{"formula": "ZnInGaO4", "sg": "R3m", "case": "Fe on In's site, ordered model, charge +1, 4 unpaired electrons, no free-carrier scattering, 1e20 defects/cm³", "xc": "r²SCAN + T-matrix and Boltzmann transport", "remark": "this method missed its lab check on dopants that give free carriers; leaves out scattering by the defect's spin or reorientation; the change in the bonds probably reaches beyond the atoms calculated; the real, disordered material conducts heat much less well", "average phonon-defect scattering rate at 0.5 THz due to the mass difference only [ns⁻¹]": 0.0041, "average phonon-defect scattering rate at 1 THz due to the mass difference only [ns⁻¹]": 0.063, "average phonon-defect scattering rate at 1.5 THz due to the mass difference only [ns⁻¹]": 0.33, "average phonon-defect scattering rate at 2 THz due to the mass difference only [ns⁻¹]": 0.74, "average phonon-defect scattering rate at 3 THz due to the mass difference only [ns⁻¹]": 12, "average phonon-defect scattering rate at 4 THz due to the mass difference only [ns⁻¹]": 14}
{"formula": "near-interface V_Si for SiO2 on polar-face 4H-SiC (model 3)", "case": "3.2 Å into the 4H-SiC from interface 1, the Si face, (0001), of 4H-SiC against SiO2, at a site bonded to 4 C", "xc": "DFT-r2SCAN", "remark": "one site in one model; the same calculation in HSE06 missed its lab check", "ε(-1/-2) − E_VBM, 4H-SiC [eV]": 1.58, "ε(-2/-3) − E_VBM, 4H-SiC [eV]": 2.43}
{"formula": "the gas-phase protolysis Hf(OH)2I2 + H2O → Hf(OH)3I + HI", "xc": "CCSD(T)//ωB97X-D3(BJ)", "remark": "the same calculation in ωB97M-V missed its lab check on transition metals' reaction enthalpies", "ΔH_rxn at 298 K [kJ mol⁻¹]": 15.3}
{"formula": "otherwise clean InP(111)A 2×2 surface", "case": "reaction H2(g) + Cl* → H* + HCl(g) (exchange with a surface group; the molecule's H atom bonds to the surface group's Cl atom, and the rest of the molecule stays on the surface) at a surface In atom, a neighbouring P bears H, 1.80 nm² cell", "xc": "RPBE//r²SCAN+rVV10", "remark": "not checked against measurements; that state lies past the path's highest saddle", "adsorption energy before reaction (negative if bound) [eV]": 0.02}
{"formula": "amorphous SiO2 with 4.1 OH per nm²", "case": "reaction O-H* + O-InEt2* → (O)2InEt* + C2H6 (later ligand exchange; following O-H* + InEt3 → O-InEt2* + C2H6; the grafted In is bonded to one O and one OH of the surface), 1.45 nm² cell", "xc": "r²SCAN+rVV10", "remark": "this method missed its lab check on barriers; one patch of a glass that a learned potential made", "reaction barrier [eV]": 1.27, "reverse energy barrier from the product state before desorption [eV]": 1.50}
{"formula": "monoclinic HfO2", "sg": "P21/c", "case": "Sr on Hf's site next to Zr on Hf's site, charge -2, atom: Zr with 7 O at 1.94 to 2.29 Å, part of the defect", "xc": "DFT-r2SCAN", "ground-state q_Bader(Zr) [e]": 2.63}
{"formula": "diamond cubic Si", "sg": "Fd-3m", "case": "C on Si's site next to interstitial Co, net spin 2 μB at charge +1 and 1 μB at charge 0", "xc": "DFT-HSE06", "remark": "the pair isn't bound at some charges; such values missed their lab check", "Franck–Condon relaxation energy in charge state +1 after a vertical transition from charge state 0 [eV]": 0.30, "Huang–Rhys factor in charge state +1, starting from the geometry of charge state 0": 14, "effective phonon energy at charge +1, +1/0 configuration coordinate [meV]": 21, "Franck–Condon relaxation energy in charge state 0 after a vertical transition from charge state +1 [eV]": 0.37, "Huang–Rhys factor in charge state 0, starting from the geometry of charge state +1": 15, "effective phonon energy at charge 0, +1/0 configuration coordinate [meV]": 25}
{"formula": "the aqueous oxidation of the Si-Ge bond of Si(OH)3-GeH3 (a cluster model of SiGe) by H2SO5", "case": "3 further explicit waters, etchant at 1 mol/L, its parts already together, multistep oxidation", "xc": "ωB97M-V/C-PCM//B3LYP-D4", "remark": "this method missed its lab check; the change with temperature is unreliable; ωB97M-V's barriers for Ge and SiGe are far above those from measured etch rates", "log10(k_Eyring/s⁻¹) per bond at 80 °C with 1 mol/L pre-associated etchant": -3.2, "log10(k_Eyring/s⁻¹) per bond at 130 °C with 1 mol/L pre-associated etchant": -2.5}
{"formula": "beta-gallium oxide", "case": "complex of a nitrogen substitutional on oxygen and the gallium vacancy, on the Ga site with 4 O neighbours at a mean 1.84 Å and the O site with 3 Ga neighbours at a mean 1.87 Å, net spin 1 μB at charge +1 and 2 μB at charge 0, in a metastable form at charge +1", "xc": "HISS", "remark": "it has rearranged away from the named sites; the same atoms are lower as another defect; one charge is never the lowest (negative U); one vibration describes it poorly; such barriers missed their lab check, and real ones can be far lower", "classical electron trapping barrier from configuration-coordinate potential energy curves, defect charge +1 before capture [eV]": 0.93}
{"formula": "rutile germanium dioxide", "sg": "P42/mnm", "case": "erbium substitutional on germanium", "xc": "r²SCAN with HSE06 band edges + a polaron self-interaction correction", "remark": "such peaks were too low in GaN; this method missed its lab check on levels", "E_em (radiative e⁻ capture, initial charge 0) [eV]": 1.87}
{"formula": "a-In-Zn-O (cation ratio In:Zn = 2:1)", "case": "Zn atom (bonded to 4 O at 1.93 to 2.08 Å), defect-free, quenched sample 6", "xc": "HSE06 on r²SCAN geometries", "remark": "such values missed their lab check; a learned potential made the glass", "electric quadrupole interaction constant C_Q(⁶⁷Zn) [MHz]": -23.4}
{"formula": "gallium nitride", "case": "molybdenum substitutional on gallium, charge +2, spin 1/2, about Cs symmetry, nucleus: Ga with 4 N at 1.92 to 2.01 Å, 3.26 Å from the atom with the most spin, mean of 2 alike", "xc": "PBEsol on HSE06 geometries", "C_Q(⁶⁹Ga) [MHz]": 24.4, "spin-up minus spin-down electron count in the atom's Voronoi cell [electrons]": 0.013}
{"formula": "bond-breaking step that turns adsorbed C2H4 into adsorbed CH2CH plus hydrogen adatom on Hf/N-terminated HfN(100)", "xc": "harmonic transition-state theory on rev-vdW-DF2", "remark": "this method missed its lab check on barriers", "log10(k_1/s⁻¹), forward step, T = 200 °C": 4.0, "log10(k_1/s⁻¹), forward step, T = 300 °C": 5.6, "log10(k_1/s⁻¹), forward step, T = 400 °C": 6.7, "lg(k_rev/s⁻¹) at 300 °C, site-normalised, unit coverages": 6.9, "log10 of the reactive sticking coefficient at 300 °C": -2.1}
{"formula": "reaction Ir(EtCp)(chd)* + O* → Ir(cyclo[C(CHCH3)CHCHCHCH])(chd)* + OH* on Ir(111) precovered with 7.4 O per nm²", "case": "1.61 nm² cell, chd: 1,3-cyclohexadiene", "xc": "rev-vdW-DF2", "remark": "this method missed its lab check on clean surfaces' barriers; includes a transfer of charge that depends on the cell, and is probably overstated; an adsorbed state may be short-lived", "activation energy relative to the separately adsorbed reactants [eV]": 0.97}
{"formula": "P substituting for W at the tetragonal WSi2(110)/Ta-terminated WC-type TaN(0001) coincidence interface", "case": "substituting for W 0.6 Å from the interface plane, one solute atom per 0.71 nm², matched at 4:9 surface cells, rotated by 0.2°, TaN strained by 3.1% and 2.3%", "xc": "DFT-r2SCAN", "remark": "not checked against measurements; an idealized interface, with no sites tried inside the TaN", "segregation energy from substitutional solution in the WSi2 bulk (negative when the solute is bound) [eV]": -2.30}
{"formula": "chd* → cyclo[CH2CHCHCHCHCH]* + H* over molybdenum (110) precovered with 1.7 C6H6 adsorbates per nm²", "case": "1.75 nm² cell, chd: 1,3-cyclohexadiene", "xc": "RPBE//rev-vdW-DF2", "remark": "any barrier to entering the layer is left out", "saddle-point energy with respect to the gaseous reactant [eV]": -0.28}
{"formula": "the gas-phase ligand exchange RhF6 + SiH(CH3)3 → RhHF5 + SiF(CH3)3", "xc": "ωB97X-D3(BJ)", "remark": "a species has a lower, rearranged form", "length of the newly formed Rh–H bond in the first product [Å]": 1.55, "Mayer bond order of the first product's new rhodium–hydrogen bond": 0.82, "net atomic charge of Rh in the first product by Hirshfeld partitioning [e]": 0.92}
{"formula": "cubic scandium oxide", "sg": "Ia-3", "case": "aluminum substitutional on scandium, on the Sc site with 6 O neighbours at a mean 2.12 Å, net spin 1 μB at charge +1 and 0 μB at charge 0, in a metastable form at charge +1", "xc": "DD-r²SCAN", "remark": "from an extrapolated curve; such values missed their lab check", "Franck–Condon relaxation energy in charge state +1 after a vertical transition from charge state 0 [eV]": 1.17, "Huang–Rhys factor in charge state +1, starting from the geometry of charge state 0": 24}
{"formula": "Si dangling bond (Si₂Ge back-bonds) near the interface of SiO2 with Si0.5Ge0.5(001) strained to the Si lattice", "case": "0.8 Å into the Si0.5Ge0.5 from interface 2, total charge 0, reaction: Si• + H2 → Si-H + H", "xc": "HISS", "remark": "one path at one site in one model; the same calculation in HSE06 missed its lab check", "reaction energy ΔE_r with non-interacting reactants and non-interacting products [eV]": 1.08}
{"formula": "hydroxylated alpha-Al2O3 (0001) carrying 15.3 × 10¹⁴ bridging OH/cm²", "case": "band of the symmetric Al-C stretch of CH3 bonded to Al (3 modes per cell) at the reacting site after the step O-SiMe3* + Al2Me6 → O-Al2Me5* + SiMe4 (earlier: SiMe3(NMe2) binds at O-H and loses NMe2 as HNMe2), 1.4 nm² cell", "xc": "r²SCAN+rVV10", "remark": "the product may have lower forms; less sure, as it couples to atoms that were held", "contribution of the assigned motion to the band [%]": 44}
{"formula": "gaseous SiH3(nPr)", "case": "name: propylsilane", "xc": "G0W0@ωB97X-D3(BJ)//ωB97X-D3(BJ)", "electron binding energy of occupied level 7, numbered downward from the highest with degenerate levels taken together [eV]": 14.8, "electron binding energy of occupied level 8, numbered downward from the highest with degenerate levels taken together [eV]": 16.1, "electron binding energy of occupied level 9, numbered downward from the highest with degenerate levels taken together [eV]": 17.6, "electron binding energy of occupied level 10, numbered downward from the highest with degenerate levels taken together [eV]": 19.8}
{"formula": "the aqueous cleavage of the In-P bond of InCl2(H2O)-PH2 (a cluster model of InP) by water", "case": "3 further explicit waters, in pure water, hydrolysis", "xc": "LC-ωPBE-D3(BJ)/SMD//B3LYP-D4", "remark": "this method missed its lab check; includes the metal's uptake of water; the metal may hold too few waters", "ΔG(separated reactants → product complex) at 25 °C [kJ mol⁻¹]": 25.3}
{"formula": "porous carbon-doped oxide (SiCOH) with a methyl-to-silicon ratio of 2:3 (Si27C18O45H54 supercell)", "case": "reaction Si-CH3 + H2S → Si-SH + CH4 of one molecule with one Si-CH3 bond, at one 1.84 Å bond picked for a low transition state, with the attacked Si bonded to 3 O and 1 C, and the leaving C to 3 H and 1 Si at angles of 111°, 111° and 112° to the bond", "xc": "rev-vdW-DF2 on r²SCAN+rVV10 geometries", "remark": "not checked against measurements; the glass is a bond-switching model", "ΔE(free molecule + empty glass → pre-reaction complex) [eV]": -0.32}
{"formula": "NiSi2", "sg": "Fm-3m", "case": "Re on Si's site", "xc": "DFT-r2SCAN", "Re Bader charge [e]": -0.19, "magnetic moment on the Re atom [μ_B]": 0, "relaxation volume [Å^3]": 0.2, "closest Re-Ni contact [Å]": 2.55, "closest Re-Si contact [Å]": 2.56}
{"formula": "gaseous Ga(OAc)3", "case": "name: tris(acetato)gallium", "xc": "G0W0@ωB97X-D3(BJ)//ωB97X-D3(BJ)", "remark": "not checked against measurements", "electron binding energy of occupied level 20, numbered downward from the highest with degenerate levels taken together [eV]": 26.6, "electron binding energy of occupied level 21, numbered downward from the highest with degenerate levels taken together [eV]": 30.6, "electron binding energy of occupied level 22, numbered downward from the highest with degenerate levels taken together [eV]": 33.8}
{"formula": "the aqueous cleavage of the Si-N bond of Si(NHSiH3)(OH)2-NHSiH3 (a cluster model of silicon nitride) by OH⁻ with N(CH3)4⁺", "case": "3 further explicit waters, etchant at 1 mol/L, its parts already together, associative path", "xc": "LC-ωPBE-D3(BJ)/SMD//B3LYP-D4", "remark": "this method missed its lab check; in ωB97M-V/SMD it lies below a neighboring minimum, so is no barrier from that side", "free energy of the third transition state (Si-N bond breaking with hydrogen transfer) with respect to the isolated reactants at 25 °C [kJ mol⁻¹]": 33.1}
{"formula": "clean Si0.5Ge0.5(001)-2×1", "case": "band of the umbrella of SiH3 bonded to Si (one mode per cell) at the reacting site after the step Si2H6(g) → Si2H5* + H* (at the two atoms of one dimer (bare Si and bare Si)), 2.5 nm² cell", "xc": "DFT-PBEsol", "remark": "not checked against measurements; the product may have lower forms", "I_IR per cell (E ⊥ surface) [km/mol]": 1.6}
{"formula": "gas-phase oxidative addition of HI to Ir(CH2CHCH2)(CO)2 to form IrH(CH2CHCH2)I(CO)2", "xc": "ωB97M-V//ωB97X-D3(BJ)", "remark": "this method missed its lab check on transition metals' reaction enthalpies; the path may end in a higher isomer of the product", "ΔH_rxn at 298 K [kJ mol⁻¹]": -119.4, "free enthalpy of reaction Δ_rG at 100 °C and 1 bar [kJ mol⁻¹]": -59.8, "free enthalpy of reaction Δ_rG at 200 °C and 1 bar [kJ mol⁻¹]": -43.6, "free enthalpy of reaction Δ_rG at 300 °C and 1 bar [kJ mol⁻¹]": -27.4, "free enthalpy of reaction Δ_rG at 400 °C and 1 bar [kJ mol⁻¹]": -11.2}
{"formula": "tantalum carbide", "sg": "Fm-3m", "case": "self-supporting film (orientation (100), thickness 1.12 nm), 5 atomic layers, 300 K, current along [001]", "xc": "PBEsol + non-self-consistent spin-orbit coupling on rescaled r²SCAN geometries", "remark": "not checked against measurements", "ballistic electrical conductance per unit transverse length [G₀/nm]": 13.5, "ballistic conductance per unit cross-sectional area [×10¹⁵ S/m²]": 0.940, "ballistic conductance per area normalized to the bulk value": 0.992, "ratio of electrical conductivity to that of the bulk for a common constant relaxation time": 0.770}
{"formula": "amorphous In-Ga-Zn oxide (In:Ga:Zn = 2:1:3)", "case": "O atom (bonded to 4 Zn; 3.42 Å from the defect) at an O vacancy (charge 0; the missing O was bonded to 2 In and 2 Zn; nearest metals In at 1.3 Å, Zn at 2.1 Å, In at 2.4 Å, Zn at 3.1 Å and Zn at 3.1 Å)", "xc": "DFT-r2SCAN", "remark": "such values missed their lab check; a learned potential made the glass", "¹⁷O quadrupolar coupling constant C_Q [MHz]": 2.43, "quadrupole asymmetry parameter η": 0.49}
{"formula": "reaction Ru(EtCp)2* → Ru(cyclo[C(CHCH3)CHCHCHCH])(EtCp)* + H* on Al-terminated RuAl(100) precovered with 22.3 Ru per nm²", "case": "1.61 nm² cell", "xc": "rev-vdW-DF2", "remark": "the search may have missed a lower arrangement of the layer", "transition-state C–H bond length for the bond being broken [Å]": 1.50, "magnitude of the imaginary vibrational wavenumber at the saddle point, slab kept rigid [cm⁻¹]": 730, "net Bader charge on the adsorbate in the activated complex [e]": -0.95, "ΔZPE‡ (forward) [eV]": -0.10}
{"formula": "the reaction (CH3)3CNH2* → CH3C(CH2)(CH3)NH2* + H* on Ru(0001) precovered with 5.9 CH3 per nm²", "case": "1.02 nm² cell", "xc": "RPBE//rev-vdW-DF2", "remark": "the reactant is unbound in this method, so this means little", "activation barrier relative to the adsorbed reactant [eV]": 1.01}